DFT results

PtAgAu2 [P4/mmm] / r2SCAN / nearest neighbours (Ag–Ag) 2.85 Å / nearest neighbours (Au–Au) 2.85 Å / nearest neighbours (Pt–Pt) 2.85 Å
ZrCoPdZn [F-43m] / r2SCAN / net magnetic moment 0.00 μB per atom